Calculated properties

We ran MACE-MPA-0+D3(BJ) (machine-learned potential) on rhombohedral Zn4CdS2Te3 in R3m, #160 ((10-10) biaxial strain, ε∥ = +1.6%, ε⊥ = 0) (remark: without LO-TO splitting) and found that its top optical phonon is 283 cm-1.
We ran DFT (PBEsol) on MgY2SiO6 in R-3 (remark: without LO-TO splitting) and found that its top optical phonon is 764 cm-1.
When orthorhombic Cu2NiSc3 in Cmmm, #65 is calculated with CHGNet 0.3.0 (machine-learned potential) (remark: without LO-TO splitting), the top optical phonon is 158 cm-1.
We ran DFT (PBEsol) on cubic WSe3 in Im-3, #204 (remark: without LO-TO splitting) and found that its top optical phonon is 273 cm-1.
We ran r2SCAN meta-GGA on monoclinic RuPSe in P2_1/c, #14 ((001) biaxial strain, ε∥ = +2.25%, ε⊥ = 0) (remark: without LO-TO splitting) and found that its top optical phonon is 352 cm-1.
We ran EAM (force field) on monoclinic AgW7 in C2/m, #12 (remark: without LO-TO splitting) and found that its top optical phonon is 236 cm-1.
When orthorhombic CuLiSc4 in Cmmm, #65 is calculated with r2SCAN meta-GGA (remark: without LO-TO splitting), the top optical phonon is 376 cm-1.
We ran DFT (PBEsol) on orthorhombic Rh5Ge3 in Cmmm, #65 (at the lattice parameters of Rh5Sn3) (remark: without LO-TO splitting) and found that its top optical phonon is 210 cm-1.
We ran DFT (PBEsol) on trigonal SrGe2Te3 in P-3m1, #164 (remark: without LO-TO splitting) and found that its top optical phonon is 163 cm-1.
We ran PET-OMat-S (machine-learned potential) on TiCu4Al3 in P4/mmm (remark: without LO-TO splitting) and found that its top optical phonon is 324 cm-1.
We ran rVV10 on TaO2 in P-3m1 (remark: without LO-TO splitting) and found that its top optical phonon is 556 cm-1.
When Li2BaZrO4 in I-42m is calculated with r2SCAN meta-GGA (remark: without LO-TO splitting), the top optical phonon is 674 cm-1.